First-principles data

We ran HSEsol on YCd4O(BO3)3 [Cm, No. 8] and found that its E_f is -2.16 eV per atom. When Ba2V4Te3O18 [C2/c, No. 15] is calculated with r2SCAN+D3, the E_f is -2.27 eV per atom. When spinel cadmium chromium sulfide [Fd-3m, No. 227] is calculated with r2SCAN0, the E_f is -1.15 eV per atom. We ran r2SCAN meta-GGA on orthorhombic Fe7C3 [Pnma, No. 62] and found that its E_f is 0.19 eV per atom.